Simulation summary

| Compound | Space group | Case | Functional | Remark | Result |
|---|---|---|---|---|---|
| InAl3As4 | P-43m | Ru on Al's site, an ordered alloy, in the growth that favours it most, with chemical potentials relative to the elements of -0.6 eV for Ru and -0.88 eV for Al | r²SCAN with HSE06 band edges | not checked against measurements | defect formation energy ΔHD,q (q = -3, EF = EV) 8.87 eV; defect formation energy at mid-gap 2.59 eV |
| ZrSiO4 | I4_1/amd, #141 | ruthenium-on-silicon substitution, chemical potentials referenced to the elemental phases | hybrid DFT (HSE06) | a hybrid suits this metal reservoir poorly; not checked against measurements | defect formation energy ΔHD,q (q = -2, EF = EV) 17.21 eV; defect formation energy ΔHD,q (q = -3, EF = EV) 22.57 eV; defect formation energy ΔHD,q (q = -4, EF = EV) 28.82 eV |
| Si2CN4 | Aea2, #41 | interstitial manganese, chemical potentials referenced to the elemental phases | hybrid DFT (HSE06) | a lower state may be missing; a hybrid suits this metal reservoir poorly; not checked against measurements | defect formation energy ΔHD,q (q = -2, EF = EV) 10.20 eV |
| HfSiO4 | I4_1/amd, #141 | beryllium-on-silicon substitution, at the chemical-potential limit giving the lowest formation energy, Δμ(Be) = -4.85 eV, Δμ(Si) = -7.1 eV (elemental references) | r²SCAN with HSE06 band edges | not checked against measurements | defect formation energy ΔHD,q (q = -2, EF = EV) 7.13 eV; defect formation energy at mid-gap -0.11 eV |
| 2H-MoSe2 | P6_3/mmc, #194 | rhodium-on-molybdenum substitution, at the chemical-potential limit giving the lowest formation energy, Δμ(Rh) = -0.5 eV, Δμ(Mo) = -1.19 eV (elemental references) | r²SCAN+rVV10 with HSE06 band edges | not checked against measurements | defect formation energy ΔHD,q (q = +1, EF = EV) 1.81 eV; defect formation energy ΔHD,q (q = 0, EF = EV) 2.32 eV; defect formation energy ΔHD,q (q = -1, EF = EV) 3.32 eV; defect formation energy at mid-gap 2.32 eV |
| BiSbTe3 | P2/m, #10 | oxygen-on-tellurium substitution, ordered-alloy host, defect on the 2n Wyckoff position with 1 Sb and 2 Bi neighbours (mean distance 3.04 Å), growth extreme that favours the defect, μ_O − μ_O(elemental) = -2.2 eV, μ_Te − μ_Te(elemental) = 0 eV | r²SCAN+rVV10 with HSE06 band edges | an unsure finite-size correction; not checked against measurements | defect formation energy ΔHD,q (q = +2, EF = EV) 2.14 eV |
| ordered Hf0.5Zr0.5O2 | Cmmm, #65 | strontium-on-hafnium substitution, at the chemical-potential limit giving the lowest formation energy, Δμ(Sr) = -5.72 eV, Δμ(Hf) = -9.21 eV (elemental references) | r²SCAN with HSE06 band edges | the host itself is unstable; the chemical potentials are unsure; not checked against measurements | defect formation energy ΔHD,q (q = -2, EF = EV) 6.21 eV; defect formation energy at mid-gap 0.91 eV |
| ordered Mg0.25Zn0.75Se | P-43m, #215 | chromium-on-zinc substitution, atomically ordered alloy, growth limit most favourable to defect formation, chromium and zinc chemical potentials of 0 and -0.23 eV, respectively, measured from the elements | r²SCAN with HSE06 band edges | not checked against measurements | defect formation energy ΔHD,q (q = +2, EF = EV) -0.20 eV; defect formation energy ΔHD,q (q = +1, EF = EV) -0.09 eV; defect formation energy ΔHD,q (q = 0, EF = EV) 0.82 eV; defect formation energy ΔHD,q (q = -1, EF = EV) 3.03 eV; defect formation energy at mid-gap 0.82 eV |
| ordered Mg0.75Cd0.25Te | P-43m, #215 | germanium-on-magnesium substitution, atomically ordered alloy, growth limit most favourable to defect formation, germanium and magnesium chemical potentials of 0 and -1.92 eV, respectively, measured from the elements | r²SCAN+rVV10 with HSE06 band edges | not checked against measurements | defect formation energy ΔHD,q (q = +2, EF = EV) -0.86 eV; defect formation energy ΔHD,q (q = +1, EF = EV) -0.18 eV; defect formation energy ΔHD,q (q = 0, EF = EV) 0.96 eV; defect formation energy ΔHD,q (q = -1, EF = EV) 3.83 eV; defect formation energy ΔHD,q (q = -2, EF = EV) 7.03 eV; defect formation energy at mid-gap 0.96 eV |
| Pb2ZrTiO6 | R3m | interstitial Au, with the pure elements as reservoirs | hybrid DFT (HSE06) | a lower state may be missing; an unsure finite-size correction; not checked against measurements | defect formation energy ΔHD,q (q = +5, EF = EV) -2.19 eV |
| cubic Dy2O3 | - | interstitial nitrogen, under the most favourable growth conditions for the dopant, Δμ_N = -1.03 eV relative to the elemental phase | r²SCAN with HSE06 band edges | a lower state may be missing; the guest's 4f shell is frozen; not checked against measurements | defect formation energy ΔHD,q (q = +3, EF = EV) 0.32 eV; defect formation energy ΔHD,q (q = +2, EF = EV) 1.06 eV |
| ordered Ga0.875Al0.125As | F-43m, #216 | interstitial hydrogen, ordered alloy, at the chemical-potential limit that minimizes the defect formation energy, μ_H = -0.71 eV referenced to the element | r²SCAN with HSE06 band edges | a lower state may be missing; not checked against measurements | defect formation energy ΔHD,q (q = +1, EF = EV) 1.38 eV; defect formation energy ΔHD,q (q = 0, EF = EV) 2.73 eV; defect formation energy ΔHD,q (q = -1, EF = EV) 2.98 eV; defect formation energy at mid-gap 2.12 eV |
| tetragonal BaTiO3 | P4mm, #99 | vanadium-on-barium substitution, at the chemical-potential limit giving the lowest formation energy, Δμ(V) = -0.06 eV, Δμ(Ba) = -2.11 eV (elemental references) | r²SCAN with HSE06 band edges | the perfect host is probably unstable at 0 K; not checked against measurements | defect formation energy ΔHD,q (q = +3, EF = EV) -5.51 eV; defect formation energy ΔHD,q (q = +2, EF = EV) -3.47 eV; defect formation energy ΔHD,q (q = +1, EF = EV) -1.66 eV; defect formation energy ΔHD,q (q = 0, EF = EV) 1.47 eV; defect formation energy at mid-gap -0.55 eV |
| 1T-HfS2 | P-3m1, #164 | interstitial palladium, under the most favourable growth conditions for the dopant, Δμ_Pd = -0.06 eV relative to the elemental phase | r²SCAN+rVV10 with HSE06 band edges | a lower state may be missing; not converged with the cell's size; not checked against measurements | defect formation energy ΔHD,q (q = +3, EF = EV) -1.15 eV |
| AlSb (aluminum antimonide) | - | gold-on-aluminum substitution, at the chemical-potential limit giving the lowest formation energy, Δμ(Au) = -0.42 eV, Δμ(Al) = -0.48 eV (elemental references) | r²SCAN+rVV10 with HSE06 band edges | not checked against measurements | defect formation energy ΔHD,q (q = 0, EF = EV) 1.81 eV; defect formation energy ΔHD,q (q = -1, EF = EV) 2.41 eV; defect formation energy ΔHD,q (q = -2, EF = EV) 3.41 eV; defect formation energy at mid-gap 1.53 eV |
| CuAu-ordered Ga0.5Al0.5As | - | bismuth-on-aluminum substitution, atomically ordered alloy, growth limit most favourable to defect formation, bismuth and aluminum chemical potentials of 0 and -1.2 eV, respectively, measured from the elements | r²SCAN with HSE06 band edges | not checked against measurements | defect formation energy ΔHD,q (q = -1, EF = EV) 3.89 eV; defect formation energy ΔHD,q (q = -2, EF = EV) 6.09 eV |
| Aurivillius-phase SrBi2Ta2O9 | Cmc21 | Na on Sr's site, in the growth that favours it most, with chemical potentials relative to the elements of -2.58 eV for Na and -6.09 eV for Sr | r²SCAN with HSE06 band edges + a polaron self-interaction correction | not checked against measurements | defect formation energy ΔHD,q (q = 0, EF = EV) 1.36 eV |
| InSb (indium antimonide) | - | bismuth-on-indium substitution, chemical potentials referenced to the elemental phases | hybrid DFT (HSE06) | an unsure finite-size correction; not checked against measurements | defect formation energy ΔHD,q (q = 0, EF = EV) 1.55 eV |
| ordered Ga0.75Al0.25P | P-43m, #215 | interstitial iron, ordered alloy, at the chemical-potential limit that minimizes the defect formation energy, μ_Fe = -0.09 eV referenced to the element | r²SCAN with HSE06 band edges | a lower state may be missing; not checked against measurements | defect formation energy ΔHD,q (q = +2, EF = EV) 0.83 eV; defect formation energy ΔHD,q (q = +1, EF = EV) 1.28 eV; defect formation energy ΔHD,q (q = 0, EF = EV) 2.70 eV; defect formation energy ΔHD,q (q = -1, EF = EV) 5.14 eV; defect formation energy at mid-gap 2.42 eV |
| rhombohedral Bi2Se3 | R-3m, #166 | antimony-on-selenium substitution, at the 6c position, 3 × Bi at ⟨d⟩ = 2.85 Å, Δμ = 0 for every species exchanged, relative to its elemental phase | hybrid DFT (HSE06) | an unsure finite-size correction; not checked against measurements | defect formation energy ΔHD,q (q = +5, EF = EV) -0.18 eV |
| MgAl2O4 spinel | - | interstitial iron, chemical potentials referenced to the elemental phases | hybrid DFT (HSE06) | a lower state may be missing; a hybrid suits this metal reservoir poorly; not checked against measurements | defect formation energy ΔHD,q (q = -1, EF = EV) 14.84 eV |
| orthorhombic PbZrO3 | - | cobalt-on-zirconium substitution, at the chemical-potential limit giving the lowest formation energy, Δμ(Co) = -1.77 eV, Δμ(Zr) = -9.04 eV (elemental references) | r²SCAN with HSE06 band edges | not converged with the cell's size; not checked against measurements | defect formation energy ΔHD,q (q = +2, EF = EV) 1.10 eV |
| ordered In0.25Al0.75P | P-43m, #215 | nickel-on-indium substitution, atomically ordered alloy, growth limit most favourable to defect formation, nickel and indium chemical potentials of -0.66 and -0.45 eV, respectively, measured from the elements | r²SCAN with HSE06 band edges | not checked against measurements | defect formation energy ΔHD,q (q = 0, EF = EV) 1.97 eV; defect formation energy ΔHD,q (q = -1, EF = EV) 2.97 eV; defect formation energy ΔHD,q (q = -2, EF = EV) 5.14 eV; defect formation energy at mid-gap 1.77 eV |
| ordered Ga0.125Al0.875N | Cm, #8 | silver-on-aluminum substitution, ordered alloy, 2a site coordinated by 4 N at an average distance of 1.90 Å, under the growth conditions most favorable for this defect, Δμ_Ag = 0 eV and Δμ_Al = -2.23 eV relative to the elemental phases | r²SCAN with HSE06 band edges | not converged with the cell's size; not checked against measurements | defect formation energy ΔHD,q (q = +2, EF = EV) 5.28 eV; defect formation energy ΔHD,q (q = +1, EF = EV) 4.89 eV; defect formation energy ΔHD,q (q = 0, EF = EV) 6.00 eV; defect formation energy ΔHD,q (q = -1, EF = EV) 7.91 eV; defect formation energy ΔHD,q (q = -2, EF = EV) 10.59 eV; defect formation energy at mid-gap 5.29 eV |